DFT results

wurtzite AlN [P63mc], Ir on Al's site
functional: HSE06 hybrid DFT
remark: spin-orbit coupling matters here, and is left out; less sure for a partly filled d or f shell; the host's gap may be too narrow
double donor level (2+/+) above Ev: 1.56 eV
double donor level (2+/+) below Ec: 4.04 eV
donor level (+/0) above Ev: 2.28 eV
donor level (+/0) below Ec: 3.32 eV
acceptor level (0/-) above Ev: 3.19 eV
acceptor level (0/-) below Ec: 2.41 eV

3C-SiC [F-43m], Au on C's site
functional: r2SCAN with HSE06 band edges
remark: spin-orbit coupling matters here, and is left out; less sure for a partly filled d or f shell
double donor level (2+/+) above Ev: 1.76 eV
double donor level (2+/+) below Ec: 0.47 eV

monoclinic gallium(III) oxide, Te atom occupying an O lattice site (TeO), on the O site with 3 Ga neighbours at a mean 1.91 Å, net spin 0 μB at charge +4 and 1 μB at charge +3
functional: HISS
remark: the same atoms are lower as another defect; one charge is never the lowest (negative U); an unsure charge correction; this method missed its lab check
transition level (4+/3+) above Ev: 2.63 eV
transition level (4+/3+) below Ec: 2.76 eV

monoclinic ZrO2 [P21/c], vacancy of Zr, net spin 0 μB at charge -2 and 1 μB at charge -3, in a metastable form at charge -3
functional: r2SCAN meta-GGA
remark: one charge is never the lowest (negative U); this method missed its lab check
triple acceptor level (2-/3-) above Ev: 1.47 eV
triple acceptor level (2-/3-) below Ec: 2.68 eV

monoclinic hafnia, Ru interstitial defect (Ru_i)
functional: r2SCAN with HSE06 band edges
remark: a lower state may be missing; less sure for a partly filled d or f shell; the host's gap may be too narrow
double donor level (2+/+) above Ev: 2.64 eV
double donor level (2+/+) below Ec: 3.04 eV
donor level (+/0) above Ev: 3.73 eV
donor level (+/0) below Ec: 1.96 eV
transition level (0/2-) above Ev: 4.70 eV
transition level (0/2-) below Ec: 0.98 eV

sinoite (disilicon dinitride oxide), Au atom occupying a Si lattice site (AuSi)
functional: r2SCAN with HSE06 band edges
remark: spin-orbit coupling matters here, and is left out; less sure for a partly filled d or f shell; a charge may not be stable; the carriers may be the host's own; the host's gap may be too narrow
double donor level (2+/+) above Ev: 0.01 eV
double donor level (2+/+) below Ec: 6.61 eV

hexagonal boron nitride, Co atom occupying a B lattice site (CoB)
functional: r2SCAN+rVV10 with HSE06 band edges
remark: less sure for a partly filled d or f shell; the host's gap may be too narrow; this method missed its lab check
donor level (+/0) above Ev: 1.59 eV
donor level (+/0) below Ec: 3.92 eV
acceptor level (0/-) above Ev: 2.93 eV
acceptor level (0/-) below Ec: 2.58 eV
double acceptor level (-/2-) above Ev: 5.18 eV
double acceptor level (-/2-) below Ec: 0.33 eV

CuAu-ordered Ga0.5Al0.5As, Sn atom occupying an Al lattice site (SnAl), an ordered alloy
functional: HSE06 + a hydrogenic model with r2SCAN's band mass
remark: not converged with the cell's size; this method missed its lab check
donor level (+/0) above Ev: 1.83 eV
donor level (+/0) below Ec: 0.02 eV

interstitial Fe inside the layer in free-standing monolayer 2H-MoSe2
functional: r2SCAN+rVV10
remark: the same atoms are lower as another defect; such values missed their lab check
donor level (+/0) above Ev: 0.76 eV
donor level (+/0) below Ec: 0.81 eV
charge-state transition energy E(+1/0) on the absolute vacuum scale: -4.82 eV
acceptor level (0/-) above Ev: 1.29 eV
acceptor level (0/-) below Ec: 0.28 eV
charge-state transition energy E(0/-1) on the absolute vacuum scale: -4.29 eV

Pt on S's site in free-standing monolayer 1T-PtS2
functional: dielectric-dependent range-separated hybrid r2SCAN
remark: such values missed their lab check
donor level (+/0) above Ev: 0.11 eV
donor level (+/0) below Ec: 3.05 eV
charge-state transition energy E(+1/0) on the absolute vacuum scale: -7.16 eV

α-aluminum oxide [R-3c, no. 167], N-vacancy pair (NO–VO), in its lowest form at each charge
functional: HSE06 hybrid DFT
remark: not checked against measurements
donor level (+/0) above Ev: 4.08 eV
pressure coefficient of the (+1/0) transition level relative to the valence band maximum: -14 meV/GPa
pressure coefficient of EC − ε(+1/0): 65 meV/GPa

anatase TiO2 [I41/amd], interstitial W
functional: DD-RSH-CAM
remark: a lower state may be missing; spin-orbit coupling matters here, and is left out; less sure for a partly filled d or f shell; an unsure finite-size correction; this method missed its lab check
transition level (6+/4+) above Ev: 3.40 eV
transition level (6+/4+) below Ec: 1.26 eV

A-type lanthana, Ti atom occupying a La lattice site (TiLa), in its lowest form at each charge
functional: HSE06 hybrid DFT
remark: not checked against measurements
double donor level (2+/+) above Ev: 0.57 eV
pressure coefficient of the (+2/+1) transition level relative to the valence band maximum: -14 meV/GPa
pressure coefficient of EC − ε(+2/+1): 19 meV/GPa

GaN (gallium nitride), Rh interstitial defect (Rh_i), net spin 1 μB at charge +2 and 2 μB at charge +1
functional: HISS
remark: this method missed its lab check
double donor level (2+/+) above Ev: 1.73 eV
double donor level (2+/+) below Ec: 2.33 eV

B-Ta2O5 [C2/c], Nb on Ta's site
functional: HSE06 hybrid DFT
remark: less sure for a partly filled d or f shell; a charge may not be stable; the host's gap is unsure
double acceptor level (-/2-) above Ev: 4.72 eV
double acceptor level (-/2-) below Ec: 0.04 eV

InGaZnO4 (IGZO) [P2/m, no. 10], gallium–oxygen divacancy (VGa–VO), with its cations ordered, on the O site with 2 Ga + 2 Zn neighbours at a mean 1.99 Å, net spin 1 μB at charge +2 and 2 μB at charge +1, in a metastable form at charge +2
functional: DD-r2SCAN
remark: may be a broken-symmetry spin state; one charge is never the lowest (negative U)
double donor level (2+/+) above Ev: 1.00 eV
double donor level (2+/+) below Ec: 3.08 eV

2H-molybdenum disulphide [P63/mmc, no. 194], K interstitial defect (K_i)
functional: r2SCAN+rVV10 with HSE06 band edges + a hydrogenic model with r2SCAN's band mass
remark: a lower state may be missing
donor level (+/0) above Ev: 1.39 eV
donor level (+/0) below Ec: 0.09 eV

Al substituting for Sn in free-standing monolayer 1T-SnSe2
functional: rev-vdW-DF2
remark: such values missed their lab check
double donor level (2+/+) above Ev: -0.37 eV
double donor level (2+/+) below Ec: 1.08 eV
charge-state transition energy E(+2/+1) on the absolute vacuum scale: -6.54 eV
transition level (+/-) above Ev: 0.30 eV
transition level (+/-) below Ec: 0.41 eV
charge-state transition energy E(+1/-1) on the absolute vacuum scale: -5.87 eV

interstitial Ga in organosilicate glass (SiCOH) with a methyl-to-Si ratio of 1, mean over cells' lowest sites
functional: r2SCAN+rVV10 on r2SCAN geometries
remark: not checked against measurements; the glass is a bond-switching model; inside a band
double donor level (2+/+) above Ev: -0.52 eV

wurtzite ZnO [P63mc], P on O's site
functional: r2SCAN with HSE06 band edges
remark: the host's gap may be too narrow; this method missed its lab check
acceptor level (0/-) above Ev: 1.85 eV
acceptor level (0/-) below Ec: 0.69 eV
expt.: ZnO (P63mc): defect level above the valence band 130 meV (for P, acceptor, O site)

α-quartz silica [P3221, no. 154], oxygen–silicon divacancy (VO–VSi), net spin 1 μB at charge -1 and 0 μB at charge -2
functional: DD-r2SCAN
remark: it has rearranged away from the named sites
double acceptor level (-/2-) above Ev: 6.00 eV
double acceptor level (-/2-) below Ec: 4.58 eV

trigonal tellurium [P3121, no. 152], substitutional Cl dopant (ClTe)
functional: DD-RSH-CAM
remark: an unsure finite-size correction; spin-orbit coupling matters here, and is left out; a charge may not be stable; this method missed its lab check
donor level (+/0) above Ev: 0.28 eV
donor level (+/0) below Ec: 0.16 eV
acceptor level (0/-) above Ev: 0.31 eV
acceptor level (0/-) below Ec: 0.13 eV

zinc-blende GaP [F-43m], vacancy of Ga next to a vacancy of P, in its lowest form at each charge
functional: DD-r2SCAN
remark: not checked against measurements
donor level (+/0) above Ev: 0.43 eV
pressure coefficient of the (+1/0) transition level relative to the valence band maximum: -20 meV/GPa
pressure coefficient of EC − ε(+1/0): 3 meV/GPa

zinc-blende boron phosphide, H atom occupying a P lattice site (HP)
functional: HSE06 hybrid DFT
donor level (+/0) above Ev: 0.61 eV
donor level (+/0) below Ec: 1.35 eV
acceptor level (0/-) above Ev: 1.46 eV
acceptor level (0/-) below Ec: 0.50 eV

MgO (magnesium oxide), Sn atom occupying a Mg lattice site (SnMg)
functional: G0W0@r2SCAN + r2SCAN relaxation energies
remark: an unsure finite-size correction; the host's gap may be too narrow; not converged with the cell's size; not checked against measurements
transition level (2+/0) above Ev: 5.20 eV

ordered Sc0.125Al0.875N [Cm, no. 8], P atom occupying an Al lattice site (PAl), an ordered alloy, on the 2a site with 4 N neighbours at a mean 1.91 Å
functional: HSE06 hybrid DFT
remark: the host's gap may be too narrow
transition level (2+/0) above Ev: 3.74 eV
transition level (2+/0) below Ec: 1.64 eV

isolated Ti adatom on free-standing single-layer antimonene (β phase)
functional: HSE06 hybrid DFT
remark: such values missed their lab check
donor level (+/0) above Ev: 0.50 eV
donor level (+/0) below Ec: 1.31 eV
charge-state transition energy E(+1/0) on the absolute vacuum scale: -4.75 eV
acceptor level (0/-) above Ev: 1.56 eV
acceptor level (0/-) below Ec: 0.24 eV
charge-state transition energy E(0/-1) on the absolute vacuum scale: -3.68 eV

YAG (YAG) [Ia-3d, no. 230], Ta atom occupying an Y lattice site (TaY)
functional: HSE06 hybrid DFT
remark: spin-orbit coupling matters here, and is left out; less sure for a partly filled d or f shell; the carriers may be the host's own; a charge may not be stable; the host's gap may be too narrow
acceptor level (0/-) above Ev: 6.13 eV
acceptor level (0/-) below Ec: 0.16 eV

GaSb (gallium antimonide), B interstitial defect (B_i)
functional: r2SCAN+rVV10 with HSE06 band edges
remark: an unsure finite-size correction; a lower state may be missing; the guest may have taken a host atom's site; spin-orbit coupling matters here, and is left out
transition level (+/-) above Ev: 0.54 eV
transition level (+/-) below Ec: 0.34 eV

ordered Ge0.25Si0.75 [P-4m2, no. 115], Mg interstitial defect (Mg_i), an ordered alloy
functional: DD-RSH-CAM
remark: a lower state may be missing; a less sure level; may be too deep; this method missed its lab check
double donor level (2+/+) above Ev: 0.63 eV
double donor level (2+/+) below Ec: 0.26 eV

rhodium interstitial in amorphous Si3N4, mean over cells' lowest sites
functional: r2SCAN+rVV10 on r2SCAN geometries
remark: not checked against measurements; a learned potential made the glass; the guest binds to a flaw of the glass in some cells; charge or spin leaves the guest in some cells; inside a band
triple donor level (3+/2+) above Ev: -0.24 eV

oxygen ad-atom on a free-standing SnO sheet one layer thick
functional: r2SCAN+rVV10
remark: such values missed their lab check
transition level (2+/0) above Ev: 0.17 eV
transition level (2+/0) below Ec: 3.25 eV
charge-state transition energy E(+2/0) on the absolute vacuum scale: -5.69 eV
transition level (0/2-) above Ev: 2.29 eV
transition level (0/2-) below Ec: 1.13 eV
charge-state transition energy E(0/-2) on the absolute vacuum scale: -3.56 eV